crystal, space group, case, functional, result
4H-SiC, P63mc, Sc on Si's site next to Ti on Si's site, hybrid DFT (HSE06), "binding energy Eb for p-type limit, EF = Ev (positive if bound) 0.09 eV; binding energy Eb for EF = Ev + Eg/2 (positive if bound) 0.13 eV; binding energy Eb for n-type limit, EF = Ec (positive if bound) 0.00 eV; binding energy Eb for neutral defects (positive if bound) 0.09 eV"
(101)-oriented tetragonal gadolinium molybdate surface, -, "top layer O, then O and O, from the bulk band edges", hybrid DFT (HSE06), electron affinity 3.3 eV